Computed values

Q: What does hybrid DFT (HSE06) give for interstitial hydrogen near the interface between amorphous HfO2 and the underlying amorphous InGaZnO4 (1.3 Å into the amorphous HfO2 from interface 1, bonded to 1 O at charge +1, bonded to 2 Hf at charge -1, Fermi level at the VBM of amorphous InGaZnO4, against H2 molecules) (remark: one site in one model; not checked against measurements)?
A: The E^f (q = +1) is -3.35 eV.